α-Al2O3 (R-3c), interstitial Ir atom (Ir(i)), -2 charge state, S = 1/2, symmetry close to C1
functional: r²SCAN on HSE06 geometries
remark: a lower, rearranged state exists
total spin population on the Al atoms: 0.04 electrons
total spin population on the Ir atoms: 0.64 electrons
total spin population on the O atoms: 0.32 electrons